DFT results

With DFT-r2SCAN, we obtain for monoclinic Ag2UO2(PO4)2 (space group C2/m) a net spin moment of 0.0 μ_B/atom.